Computed values

Formula  System  Theory  Remark  Result
initially bare β-Si3N4(10-10), after replacing 4.5 N per nm² by 3 Br each  reaction N(surface) + 3 HBr(g) → 3 Br(surface) + NH3(g), 1.32 nm² cell  RPBE//r2SCAN+rVV10  not checked against measurements; a rebuilt layer, which a real surface needn't reach  mean reaction energy (from zero up to this coverage) -3.04 eV; mean reaction energy (from 3.0 per nm² up to this coverage) -2.10 eV
O-adsorbed Nb(110) (θ = 6.5 O/nm², initially adsorbate-free surface)  reaction H2O(g) → O(surface) + H2(g), 0.92 nm² cell  rev-vdW-DF2//r2SCAN+rVV10  r2SCAN+rVV10 missed its lab check  mean reaction energy (from zero up to this coverage) -2.50 eV
initially bare α-Al2O3(1-102), after replacing 12.3 O per nm² by S  reaction O(surface) + H2S(g) → S(surface) + H2O(g), 1.22 nm² cell  HSE06//r2SCAN+rVV10  not checked against measurements; a rebuilt layer, which a real surface needn't reach  mean reaction energy (from zero up to this coverage) 0.72 eV; mean reaction energy (from 8.2 per nm² up to this coverage) 0.89 eV
structurally rearranged OH-functionalized amorphous SiO2 that has adsorbed 0.7 HCl molecules per square nanometer  reaction HCl(g) → HCl(surface, split or whole), 1.45 nm² cell  r2SCAN+rVV10  not checked against measurements; a rebuilt layer, which a real surface needn't reach; one patch of a glass that a learned potential made  mean reaction energy (from zero up to this coverage) -0.67 eV